Ba₂Au₄ZnGaIn₂ (space group C222) was studied in optB88-vdW (remark: doubtful: it relaxed to a cell whose proportions differ from the given one's by over 8%), where its mean density of states in a window of roughly ±0.2 eV centred on EF equals 0.565 states/eV per atom.

Within LDA, Sn₅GeSi₃C (space group Cm) ((001) plane strained biaxially by -1.5%) is found to have a mean density of states in a window of roughly ±0.2 eV centred on EF of 0.047 states/eV per atom, an E_strained − E_unstrained of 4.477 meV per atom and a ⟨σ∥⟩ (tension positive) of -2.046 GPa.

Within PBEsol, the Ru-Ir compound Ru₃Ir (space group Pmm2) (with the lattice vectors of Ru₃Ni) is found to have a mean density of states in a window of roughly ±0.2 eV centred on EF of 0.708 states/eV per atom, a Fermi velocity averaged over the Fermi surface of 6.469 10⁵ m/s, an orientationally averaged unscreened plasma frequency of 8.682 eV and a (ρλ)_avg over directions of 4.819 10⁻¹⁶ Ω m².

the strontium palladium arsenide SrPd₂As₂ (space group I4/mmm) was studied in r2SCAN, where its mean density of states in a window of roughly ±0.2 eV centred on EF equals 0.379 states/eV per atom.

Within r2SCAN+D3(BJ), the zirconium tantalum carbide ZrTa₂C₂ (space group Immm) is found to have a mean density of states in a window of roughly ±0.2 eV centred on EF of 0.302 states/eV per atom.

Within HSE06, the tantalum niobium carbide TaNb₂C₂ (space group Immm) (with the lattice vectors of ZrNb₂C₂) is found to have a mean density of states in a window of roughly ±0.2 eV centred on EF of 0.367 states/eV per atom.

the Mg-Pd-Ga compound Mg₆Pd₂Ga (space group P3̄m1) was studied in optB88-vdW, where its mean density of states in a window of roughly ±0.2 eV centred on EF equals 0.295 states/eV per atom.

Hf2NbN (space group Cmmm) was studied in r2SCAN, where its mean density of states in a window of roughly ±0.2 eV centred on EF equals 0.463 states/eV per atom, its Fermi velocity averaged over the Fermi surface equals 3.938 10⁵ m/s, its orientationally averaged unscreened plasma frequency equals 3.914 eV and its (ρλ)_avg over directions equals 15.80 10⁻¹⁶ Ω m².